Simulation summary

With TM, we obtain for Ca2Pd6Sn (P-3m1) a calculated E_g of 0.00 eV.

With HSE06, we obtain for AuGaS2 (R-3m) a calculated E_g of 1.56 eV.